Computed values

r²SCAN molecular dynamics run on cubic GaP (F-43m, No. 216), primary knock-on phosphorus atom, 144-atom cell, T = 0 K, struck atom bound to 4 Ga atoms, initial momentum tilted about 3° from [110] and 33° from the direction of a bonding partner, P atom 3.9 Å forward along the recoil axis at a lateral offset of 0.2 Å (remark: not checked against measurements) finished: threshold displacement energy for any permanent damage = 15.0 eV, displacement threshold T_d for generating any Frenkel pair = 18.0 eV
RPBE//rev-vdW-DF2 run on the reaction Sc(Me-amd)Cp2* → Sc(cyclo[CCHCHCHCH])(Me-amd)(Cp)* + H* on Al/Sc-terminated Al3Sc(111) precovered with 15.3 Al per nm², 2.03 nm² cell, Me-amd: N,N'-dimethylacetamidinate (remark: the surface itself rearranges; the layer rearranges into a higher form than its reference, and a lower one may exist; the barrier may be too low, as DFT didn't follow the whole path; only an estimate, as no saddle converged) finished: TS energy vs. gas-phase reactant = 1.43 eV
r²SCAN on r²SCAN+rVV10 geometries run on clean rutile-TiO2(110) slab, C atom (in CH3O; bonded to 3 H and O) of the adsorbed product of the step MeOH → OMe* + H* (MeOH dissociates at a bond to H), surface coverage 0.87 nm⁻² (remark: the product may have lower forms) finished: ground-state partial charge on C from Bader analysis = 0.48 e, q_Bader(C) with the core hole (hole charge included) = -0.57 e, Bader electrons gained by the adsorbate upon core-hole creation (overestimates the charge transfer) = 0.25
r²SCAN+rVV10 run on amorphous LaAlO3, one He atom, at one cell's bottleneck, in a ring of 1 Al, 3 La and 4 O atoms, centred 1.21 Å from the nearest atom of the undisturbed glass, closest contact He to O 2.15 Å, at the transition state (remark: a learned potential made the glass; bonds of the glass change; the top is approximate, as no saddle converged) finished: Bader topological charge of He = -0.04 e, largest atomic displacement u_max (glass atoms only) = 1.24 Å, deformation energy of the glass = 0.44 eV, locked-in strain energy following removal of the guest species = 0.04 eV
PBEsol on r²SCAN geometries run on Ni2Si (Pnma), dissolved Re, rich limits set by the pure elements or spontaneous vacancies, ignoring other compounds (remark: not checked against measurements; this route is in doubt) finished: activation energy for interstitial diffusion at equilibrium under Ni-rich conditions, referenced to the most stable site = 5.03 eV, activation energy for interstitial diffusion at equilibrium under Si-rich conditions, referenced to the most stable site = 5.97 eV
DFT-r2SCAN run on one added water molecule (whole or as two hydroxyls) in amorphous Ga-Zn oxide (Ga:Zn = 5:1), at a site beside a void where it rests at charge 0 as a whole molecule, with O bonded to Ga at 1.96 Å (remark: a learned potential made the glass; not checked against measurements, and a related check on crystals missed; one site in one model) finished: dissociation energy ΔE_diss (intact molecule → two hydroxyls) = 0.07 eV
r²SCAN on HSE06 geometries run on 3C-SiC (F-43m, No. 216), aluminum-for-silicon substitution next to a carbon vacancy (AlSi–VC), 3C polytype, charge 0, spin 1/2, about Cs symmetry, nucleus: C with 4 Si at 1.86 to 1.89 Å, 4.88 Å from the atom with the most spin, mean of 2 alike finished: spin-up minus spin-down electron count in the atom's Voronoi cell = 0.036 electrons
DFT-r2SCAN run on P-4m2 phase of InAlP2 with cadmium substituted for 6.25% of its indium atoms (6.8×10²⁰ dopants per cm³), long-range-ordered alloy, regularly spaced neutral dopants, constrained to the pristine r2SCAN cell, no SO coupling (remark: not checked against measurements) finished: distance of E_F below the VB edge = 0.197 eV, depth of the Fermi level below the CBM = 2.088 eV
HSE06 on r²SCAN geometries run on amorphous 1:4:1 indium-gallium-zinc oxide, In atom (bonded to 6 O; 3.41 Å from the defect) at an O vacancy holding two H (charge +2; as one H on metal and a hydroxyl; the missing O was bonded to 2 Ga and 1 Zn; nearest metals Ga at 1.9 Å, Ga at 2.2 Å, Zn at 2.6 Å, Ga at 3.0 Å and Ga at 3.6 Å) (remark: such values missed their lab check, which had only other elements; a learned potential made the glass) finished: ¹¹⁵In quadrupole coupling C_Q (eQV_zz/h) = 214 MHz
HSE06-D3(BJ)//r²SCAN+rVV10 run on hydroxylated β-Ga2O3(010), with 5.8 terminal OH and 5.8 bridging OH per nm², reaction O-H* + ZnEt2 → O-ZnEt* + C2H6 (first ligand exchange), 1.37 nm² supercell (remark: not checked against measurements) finished: pre-reaction adsorption energy (negative = energetically favorable) = -0.92 eV, net energy change from isolated reactants to isolated products = -2.10 eV, reaction energy from separated reactants to separated products at the most favorable site found = -2.17 eV, E(adsorbed products before desorption) − E(separated reactants) = -2.42 eV, desorption energy of the gas-phase product = 0.32 eV
DFT-r2SCAN run on tetragonal IrO2 (P42/mnm, No. 136), sodium diffusing by the vacancy mechanism, substitutional on the Ir site, paired with an Ir vacancy, chemical potentials limited by the elemental phases or spontaneous vacancy formation, competing compounds neglected (remark: this method missed its lab check; a structure wasn't relaxed in its final electronic state; a saddle isn't fully relaxed; diffusion in real samples may be far faster) finished: E_a for diffusion, equilibrium c_v, Ir-rich = 7.85 eV, E_a for diffusion, equilibrium c_v, O-rich = 4.99 eV
PBEsol with a finer k-mesh on r²SCAN+rVV10 geometries run on a shorted capacitor of polar (Pca21) ZrO2 (001) between Ti-ended TiN(111) electrodes, 8 cation planes thick, rock-salt TiN strained to fit the film, abrupt single-domain model, polarization counted from cubic fluorite, with 1/2 O added for each outermost cation at its top interface, at the top electrode (remark: the same calculation in r2SCAN+rVV10 missed its lab check; a band edge is near the Fermi level in r2SCAN+rVV10, so carriers may spill into the film; electrons in the film probably pin an interface's barrier; includes any change in the interface's bonding) finished: electron barrier change ΔΦ_n upon polarization switching (away from the electrode minus toward it) = 0.17 eV
optB88-vdW//rev-vdW-DF2 run on reaction Mo((CH3)3CN)2Cl2* + Si* → Mo((CH3)3CN)2Cl* + SiCl* on Mo(110) precovered with 11.4 Si per nm², surface cell area 1.75 nm² (remark: the same calculation in rev-vdW-DF2 missed its lab check on clean surfaces' barriers; the surface itself rearranges; an adsorbed state may be short-lived) finished: barrier height from the separately adsorbed reactants = 0.48 eV
DLPNO-CCSD(T)/CBS//B3LYP-D4 plus ωB97M-V/SMD solvation run on Si–Si bond scission by HF2⁻ in water for the silicon model cluster Si(SiH3)(OH)2–SiH3, no explicit water beyond the model, etchant concentration 1 mol·L⁻¹, associative mechanism (remark: this method missed its lab check; with so few waters the barrier may be far off) finished: overall free-energy barrier ΔG‡ (25 °C, largest climb from the reactants or any earlier minimum) = 34.7 kJ/mol, log10 of the Eyring rate constant per bond (s⁻¹) at 25 °C and 1 M etchant = 6.7
r²SCAN+rVV10 run on single zinc adatom on the silicon (100)-(2×1) surface with one chlorine atom bonded to every dimer atom (remark: this method missed its lab check on metal adatoms) finished: E_ads (vs. isolated atom, negative = bound) = -0.427 eV
harmonic transition-state theory on RPBE//rev-vdW-DF2 run on surface reaction H2(ad) → 2 H(ad) on Ir(211) with coadsorbed cyclopentadienyl at 2.2 nm⁻², surface cell area 1.82 nm² (remark: the saddle is mainly another motion than the bond's breaking) finished: log10 k_b (s⁻¹ per site, unit coverages) at 300 °C = 3.7
LAK on r²SCAN geometries run on amorphous 10:1:1 indium-gallium-zinc oxide, In atom (bonded to 6 O at 2.10 to 2.24 Å), no defects, quench #7 (remark: such values missed their lab check, which had only other elements; a learned potential made the glass) finished: ¹¹⁵In quadrupole coupling C_Q (eQV_zz/h) = 224 MHz
HSE06 on r²SCAN geometries run on amorphous In-Ga-Zn oxide (In:Ga:Zn = 2:1:2), Zn atom (bonded to 4 O and 1 H; to 4 O without the defect; 1.90 Å from the defect) at interstitial H (charge -1; as H on metal; nearest metals In at 1.8 Å, Zn at 1.9 Å, Ga at 2.7 Å, Zn at 2.8 Å and In at 3.6 Å) (remark: such values missed their lab check; a learned potential made the glass; usually not the lowest form at this charge; includes a lasting rearrangement of the glass) finished: C_Q(⁶⁷Zn) = 29.0 MHz
PBEsol ΔSCF on r²SCAN+rVV10 geometries run on bare Co(0001), C atom (bonded to 3 H and Ga; one of 2 alike) of intact adsorbed GaMe3, coverage 1.19 per nm² (remark: its lab check passed, but had no case like this; at best metastable, as a reacted form is lower) finished: E_B(C 1s) (E_F = 0, calibrated to one experimental line) = 282.92 eV
DFT-PBEsol run on α-cristobalite SiO2(101) slab bearing 4.9 single silanols (≡Si-OH) per square nanometer of surface, band of the antisymmetric deformation of CH3 bonded to Al (4 modes per cell) at the reacting site after the step Hf-O-H* + AlMe3 → Hf-O-AlMe2* + CH4 (earlier: HfCl4 binds at O-H and loses Cl as HCl, then H2O replaces the grafted group's Cl with OH, releasing HCl (three times)), cell area 1.6 nm² (remark: such values missed their lab check in r2SCAN+rVV10; the product may have lower forms) finished: intensity-weighted mean harmonic frequency = 1380 cm^-1
DFT-PBEsol run on TiN (Fm-3m), A step (close-packed, with a square microfacet) on the Ti-ended (111) surface, unreconstructed, one layer high, from the vicinal (113) surface with terraces 4.3 Å wide, lowest-energy edge termination in PBEsol at midway chemical potentials, whose least coordinated atom is N with 3 neighbours, with 1.3 more N atoms per period than the crystal and its terraces would have (remark: the same calculation in r2SCAN+rVV10 missed its lab check; the unreconstructed terrace may be unstable against steps) finished: E_step per period (μ halfway between the pure-element limits) = -683 meV, step line energy at the midpoint of the chemical potential range bounded by the pure elements = -229.4 meV/Å, step energy per repeat unit under Ti-rich conditions (Δμ_Ti = 0 relative to elemental Ti) = 1908 meV, step energy per repeat unit under N-rich conditions (Δμ_N = 0 relative to elemental N) = -3274 meV
r²SCAN on r²SCAN+rVV10 geometries run on Nb_Hf-doped HfS2 (P-3m1) at 4.17% site fraction, 6.2×10²⁰ Nb/cm³, bulk layered crystal, periodic array of neutral dopants, at the undoped r2SCAN+rVV10 lattice, site symmetry 2/m, no spin-orbit coupling (remark: not checked against measurements; another form is close in energy, and other methods may prefer it) finished: average minority-spin Nb d-level energy in the conduction band above the valence-band edge = 1.52 eV, bottom of the minority-spin Nb d level in the conduction band above the valence band edge = 1.28 eV, top of the minority-spin Nb d level in the conduction band above the valence band edge = 2.22 eV, occupancy of the minority-spin Nb d level in the conduction band = 0.0 %, Nb character of the minority-spin Nb d resonance in the conduction band = 40 %
DFT-r2SCAN run on a-InGaZnO4 cooled at a rate of 3 × 10¹² K/s, In atom (bonded to 5 O; 2.47 Å from the defect) at an O vacancy (charge +2; the missing O was bonded to 2 In and 1 Ga; nearest metals Ga at 2.3 Å, In at 2.5 Å, Zn at 2.6 Å, In at 2.9 Å and Zn at 3.2 Å) (remark: such values missed their lab check, which had only other elements; a learned potential made the glass; includes a lasting rearrangement of the glass) finished: ¹¹⁵In quadrupole coupling C_Q (eQV_zz/h) = 159 MHz, EFG asymmetry parameter η = 0.81
DFT-r2SCAN run on HfC (Fm-3m), Au on Hf's site (remark: not checked against measurements) finished: defect formation energy of dissolved Au, chemical potentials fixed by bulk Au and bulk Hf = 7.41 eV